{"compound": "GaAl₃Sb₃As", "space_group": "Pmm2", "system": "biaxial ε_∥ = +0.75%, (100) plane", "method": "r²SCAN", "remark": "without LO-TO splitting", "highest-frequency Γ mode without LO–TO splitting [cm⁻¹]": 343}
{"compound": "ZnHg₂Te₃", "space_group": "I4̄m2", "method": "SOGGA", "remark": "without LO-TO splitting", "highest-frequency Γ mode without LO–TO splitting [cm⁻¹]": 174}